HSE06 predicts that Y4SbP2Bi (P4/mmm, no. 123) (remark: doubtful: it includes the strain energy of another functional's geometry) has a formation energy from the elements of -1.42 eV/atom.

optB86b-vdW gives RuAl2 (Fddd, no. 70) (remark: doubtful: it includes the strain energy of another functional's geometry) a formation energy from the elements of -0.68 eV/atom.

HSE06+D3(BJ) predicts that a two-dimensional crystal of TiSnS3Se (Cm, no. 8) (1 layer) (remark: doubtful: it includes the strain energy of another functional's geometry) has a formation energy from the elements of -0.83 eV/atom.

LDA predicts that InAl3N2As2 (P3m1, no. 156) (remark: doubtful: it includes the strain energy of another functional's geometry) has a formation energy from the elements of -0.42 eV/atom.

PET-OMat-S (machine-learned potential) gives In6AlGaAs6P2 (I4/mmm, no. 139) a formation energy from the elements of -0.02 eV/atom.

LDA gives Al2Ga6TeS5Se2 (Cm) (remark: doubtful: it includes the strain energy of another functional's geometry) a formation energy from the elements of -0.71 eV/atom.

rVV10 gives NbSn2Se2S4 (C2/m, no. 12) a formation energy from the elements of -0.58 eV/atom.

SOGGA predicts that In3Ga3STe5 (Cm) (remark: doubtful: it includes the strain energy of another functional's geometry) has a formation energy from the elements of -0.28 eV/atom.

r2SCAN gives Nb2Co3Ge (P63/mmc, no. 194) a formation energy from the elements of -0.23 eV/atom.

PBEsol predicts that Ta4Nb3WIr2 (Amm2, no. 38) (remark: doubtful: it relaxed to a cell whose proportions differ from the given one's by over 8%) has a formation energy from the elements of -0.28 eV/atom.

PBEsol gives Mg4CdTe5 (R3m, no. 160) a formation energy from the elements of -0.73 eV/atom.

WC predicts that K2SBr5Cl (I4mm, no. 107) has a formation energy from the elements of -0.96 eV/atom.

SevenNet-l3i5 (machine-learned potential) gives Zn2OSe (I-42d, no. 122) a formation energy from the elements of -0.96 eV/atom.

LDA gives MnGeSe4 (P2/m, no. 10) (remark: doubtful: it includes the strain energy of another functional's geometry) a formation energy from the elements of -0.25 eV/atom.

PBEsol predicts that Ti6PtTe2 (P-62m, no. 189) has a formation energy from the elements of -0.60 eV/atom.

PET-OMAD-S+D3(BJ) (machine-learned potential) gives In2AlGa3Te5Se (Cm, no. 8) a formation energy from the elements of -0.28 eV/atom.

PET-OMat-S (machine-learned potential) gives Cd2SnPbAs2Sb2 (P1) a formation energy from the elements of -0.01 eV/atom.

PBEsol predicts that Cs2N3Br (P4/mbm, no. 127) has a formation energy from the elements of -0.81 eV/atom.

vdW-DF2 predicts that LaY3Co2In2 (Cm) (remark: doubtful: it includes the strain energy of another functional's geometry) has a formation energy from the elements of -0.27 eV/atom.

HSE06 predicts that Sn3AsTe2 (C2/m, no. 12) (remark: doubtful: it includes the strain energy of another functional's geometry) has a formation energy from the elements of -0.14 eV/atom.

r2SCAN+SOC gives Ir2AuZn3 (P4/mmm, no. 123) (remark: doubtful: it includes the strain energy of another functional's geometry) a formation energy from the elements of -0.21 eV/atom.

LDA predicts that a two-dimensional crystal of ZrNbSe4 (P2/m, no. 10) (1 layer) (remark: doubtful: it includes the strain energy of another functional's geometry) has a formation energy from the elements of -1.00 eV/atom.

PBEsol gives Pd5AuCu8 (Amm2) (remark: doubtful: it relaxed to a cell whose proportions differ from the given one's by over 8%) a formation energy from the elements of -0.09 eV/atom.

HSE06 predicts that ScInZnSe3 (P21/m) (remark: doubtful: it includes the strain energy of another functional's geometry) has a formation energy from the elements of -1.13 eV/atom.